First-principles data

## LaCa₅N₄ (space group C2/m), (010) face, 7.2 Å film
r2SCAN+SOC results
work function: 2.27 eV

## CoNi4Cu3 (space group P3m1), (11-20) surface, 6.2 Å film
HSE06 results
remark: doubtful
work function: 4.24 eV

## In₃Y₄Mg, (100)-oriented film, about 10 Å thick ({110} on the underlying cubic axes), with Ga for the outermost In
PBEsol results
work function: 3.60 eV

## Sn₇Y₃ (space group Cmmm), (100) face, 8.7 Å film
r2SCAN results
work function: 3.93 eV

## SnIn₂Rh₂, (101̄0)-oriented film, about 8 Å thick (on the ordered crystal's own axes), with Al for the outermost In
r2SCAN results
work function: 4.56 eV

## Al₂IrSc (space group Cmcm), (001) face, 10.5 Å film
HSE06 results
remark: doubtful
work function: 4.04 eV

## Ti3Ir2NiGa3 (space group P-62m), (10-10) surface, 18.4 Å film
HSE06 results
work function: 4.20 eV

## AuGeTe₄, (100)-oriented film, about 10 Å thick (on the ordered crystal's own axes), with Se for the outermost Te
LDA results
work function: 5.64 eV

## Zn₃PdY₃Ge₂ (space group P6̄2m), (101̄0) face, 17.8 Å film
r2SCAN results
work function: 3.03 eV

## Cu₂Au₈Mn, (110)-oriented film, about 8 Å thick (on the ordered crystal's own axes), with Hg for the outermost Au
BEEF-vdW results
work function: 4.77 eV

## PtSc₆Se₅ (space group C2/m), (010) face, 17.2 Å film
PBEsol results
work function: 3.11 eV

## CuV₃ (space group Cmmm), (010) face, 9.7 Å film
HISS results
work function: 4.31 eV

## Ni₈PtCo₂ (space group C2/m), (100) face, 12.3 Å film
HSE06 results
work function: 3.97 eV

## ZnMgSrGe₂ (space group I4̄m2), (100) face, 4.4 Å film
HSE06 results
work function: 2.86 eV

## GaAu₄Hf, (100)-oriented film, about 7 Å thick ({110} on the underlying tetragonal axes), with Ag for the outermost Au
LDA results
work function: 4.74 eV

## Ni₃Fe₂Mn (space group C2/m), (100) face, 7.4 Å film
r2SCAN results
work function: 4.14 eV